Computed values

HSE06 hybrid DFT gives Y2CF2 in P-3m1 an average volume per atom of 14.7 Å³/atom.
r2SCAN meta-GGA predicts that O₂STeU₂ in P4mm has a volumetric mass density of 9.50 g cm⁻³, a cohesive energy of 6.24 eV atom⁻¹ and a D(EF) of 0.08 per eV per atom.
BEEF-vdW against the same mixture gives LuInSe2 in R-3m (compare: mixture) a ΔE vs. competing-phase mixture (BEEF-vdW) of -22 meV per atom.
HSE06 hybrid DFT predicts that O₁₀Pb₂Sr₂Ti₃ in Fmm2 has a calculated energy band gap of 3.16 eV.
Our DFT code (PBE-D4) gives ATS-structured BPO₄ at a temperature of 400 K and a pressure of 2 bar (SF₆/N₂ mixture, 10% SF₆) a selectivity α of 556.
VASP (PBEsol with hybrid band edges) predicts that niobium-doped WSe₂ with a dopant concentration of 10^20.52 cm⁻³, annealed at 1050 °C after growth at 1100 °C, an anion share of 0.65 and a hydrogen partial pressure of 10^0 bar has a log10 of the hole concentration in cm⁻³ of 20.52, an acceptor ionization energy EA of 0.139 eV, a solid solubility as log10(atoms/cm³) of 20.93 and a supersaturation of the dopant of -0.233 eV.
r2SCAN meta-GGA predicts that the (061) surface plane of CoLaSi₂ in Cmcm has an E_vac − EF of 3.55 eV.
Our DFT code (PBEsol) predicts that Ru: the Ru(0001) surface with 1 O, 2 Ru and 1 H added, structure 55451d has an E − E_initial of -0.49 eV.
r2SCAN meta-GGA gives As₂O₆Pb in P6₃/mcm a formation energy per atom of -1.39 eV atom⁻¹.
r2SCAN meta-GGA predicts that Br₆K₂NaSc in P2₁/c has an average volume per atom of 31.4 Å³/atom.
VASP (PBE, rigid bands) predicts that CN|Ge2Si4|H at −1.7% strain with 25×10¹² electrons per cm² has a bandgap Stark shift of 173 meV and a capacitive equivalent oxide thickness (CET) of 1.85 nm.
r2SCAN meta-GGA predicts that LuAP perovskite has a volumetric mass density of 8.37 g cm⁻³, an energy relative to competing phases of 8 meV per atom and a cohesive energy of 6.90 eV atom⁻¹. In experiments on it, the density is 8.34 g/cm³ (perovskite, single crystal).